Simulation summary

* Cd1 S1 Se1 Zn1 (space group P3m1, #156), (0001) in-plane biaxial strain of +2.4%: PBE+D4 volume per atom 25 A^3/atom
* Al1 As6 Ga5 (space group P3m1, #156): SevenNet-l3i5 (machine-learned potential) volume per atom 24 A^3/atom